Simulation summary

Q: What does r2SCAN+rVV10 give for cubic Pt(100)/orthorhombic InGaN₂(110) [wurtzite (10-10)], lattice match 4?
A: The shortest distance across is 2.06 Å and the interface dipole is 1.05 eV.